| Crystal | Theory | Remark | Atomic volume [Å³ per atom] |
|---|---|---|---|
| B20 manganese monogermanide | HISS | doubtful | 17 |